DFT results

At the r²SCAN level, In substituting for Ta in amorphous Ta$_4$N (mean over sites) (remark: a learned potential made the glass) shows a Bader charge of In of -0.32 e, a Bader volume of In of 19.5 Å³, a magnetic moment of In of 0 μB and a distance from In to its nearest atom of 2.56 Å.

According to r²SCAN, the Be-Mg pair (Be$_{\mathrm{In}}$–Mg$_{\mathrm{In}}$) in cubic InP [F-43m] (charge 0) has a Bader charge of In (mean over 2 atoms 5.4 Å from the defect's centre) of 0.82 e, a Bader charge of In (one atom 6.2 Å from the defect's centre) of 0.82 e and a Bader charge of In (one atom 6.6 Å from the defect's centre) of 0.78 e.

According to r2SCAN on r2SCAN+rVV10 geometries, a surface In atom (bonded to 3 As, and to Cl of the adsorbate; 0.3 Å below the adsorbate-free surface's top heavy atom) beside the adsorbed product of the step HfCl4 → HfCl3* + Cl* on bare InAs(110) (coverage 0.64 per nm²) (remark: the product may have lower forms) has a Bader charge of In (ground state) of 0.99 e and a Bader charge of In (with the core hole, counting its charge) of 1.13 e.